low quartz (SiO2), F at the O position neighboring B at the Si position, charge 0, C1 symmetry, local vibrational mode: the 3rd highest of 5, in a phonon gap by RPBE at r2SCAN's lattice (remark: its lab check passed, but had no case like this) -> harmonic wavenumber 906 cm-1
reaction Mo(CH2CHCH2)Cp(CO)2* → Mo(CH2CHCH)Cp(CO)2* + H* on Mo(110) precovered with 1.7 (Cp) per nm², periodic surface cell of 1.75 square nanometres by r2SCAN+rVV10//rev-vdW-DF2 (remark: the same calculation in rev-vdW-DF2 missed its lab check on clean surfaces' barriers; an adsorbed state may be short-lived; no saddle, as the path falls straight to the products) -> energy of the proposed path's top above the adsorbed reactant 0.22 eV
AlH3(ads) → AlH2(ads) + H(ads) on the Rh(111) surface by harmonic transition-state theory on r2SCAN+rVV10//rev-vdW-DF2 (remark: the same calculation in rev-vdW-DF2 missed its lab check on barriers; the slab's lower magnetic state isn't used) -> log10 of the forward rate constant in s⁻¹ (200 °C) 13.0, log10 of the forward rate constant in s⁻¹ (300 °C) 13.0, log10 of the forward rate constant in s⁻¹ (400 °C) 13.1, log10 of the reaction probability per collision from the gas (300 °C) 0.0
the gas-phase dissociative ionization e⁻ + Rh(MeCp)(C2H4)2 → Rh(C2H4)2 + MeCp⁺ + 2 e⁻ by PBE0-D3(BJ)//ωB97X-D3(BJ) (remark: not checked against measurements; a ground state's spin is unsure) -> thermochemical threshold energy at 0 K 11.22 eV
Sb single atom on pristine 1H-phase NbS2 monolayer, free-standing by RPBE on rev-vdW-DF2 geometries (remark: not checked against measurements) -> barrier to pass through the sheet from where it lands 5.27 eV
reduced-density amorphous InGaZnO4 (ρ = 4.75 g cm⁻³), O atom (bonded to 1 In, 1 Ga and 1 Zn at 1.84 to 2.12 Å), pristine structure from quench run 8 by r2SCAN with semicore states (remark: such values missed their lab check; a learned potential made the glass) -> quadrupole coupling C_Q of ¹⁷O -4.16 MHz
model 2 of the SiO2/Si(111) interface, Si dangling bond (backed by three Si, a centre of the Pb family) near the interface, 1.6 Å from interface 1 on the Si side by DFT-HSE06 (remark: one site in one model) -> net spin moment (charge state +1) 0.00 μB, length of the Si atom's shortest bond, to Si (charge state +1) 2.315 Å, intrinsic atomic orbital (IAO) charge of the Si atom (charge state +1) 0.28 e
regular Al-O bond near the interface of amorphous Al2O3 on β-Ga2O3(-201), 1.7 Å into the amorphous Al2O3 from interface 1, total charge 0, reaction: among the atoms of Al-O + H2, a step that breaks Al-O and forms Al-H by RPBE (remark: one path at one site in one model; an end point may not be fully relaxed; not checked against measurements) -> energy of the final state relative to the neutral site alone and H2 in the gas 2.80 eV
bixbyite In2O3 in Ia-3, No. 206, Na at the In position, 1 × 10²⁰ cm⁻³ neutral defects on C2 indium sites by r2SCAN + T-matrix and Boltzmann transport (remark: this method missed its lab check) -> reduction of the lattice thermal conductivity at 300 K 21 %, added thermal resistivity at 300 K 19 m K/kW
orthorhombic Pb5Rh4 in Fmmm, No. 69, r2SCAN-relaxed structure, a < b < c by r2SCAN + spin-orbit coupling -> ballistic conductance per area (across the (001) plane) 0.293 ×10¹⁵ S/m², ballistic conductance per area (across the (100) plane) 0.199 ×10¹⁵ S/m², ballistic conductance per area (across the (010) plane) 0.199 ×10¹⁵ S/m², ballistic conductance per area (across the (110) plane) 0.207 ×10¹⁵ S/m², ballistic conductance per area (across the (101) plane) 0.206 ×10¹⁵ S/m², ballistic conductance per area (across the (011) plane) 0.223 ×10¹⁵ S/m²
D0c AlPt3, relaxed using the r2SCAN functional by r2SCAN + spin-orbit coupling (remark: the lattice has imaginary phonons at 295 K in one or more functionals) -> mean Fermi velocity 4.44 ×10⁵ m/s
polar orthorhombic Hf0.5Zr0.5O2 (space group 29) with a cation-site Ge fraction of 6.25%, film orientation (111), biaxial strain 0%, one Hf15Zr15Ge2O64 SQS, switching path: uniform, via tetragonal by r2SCAN+rVV10 (remark: not checked against measurements) -> switching barrier 31.7 meV per formula unit, energy of the reversed state relative to the start, with the dopants left in place 9.8 meV per formula unit, spontaneous polarization (half the charge switched along c) 44.8 μC/cm², spontaneous polarization (normal to the film) 26.2 μC/cm²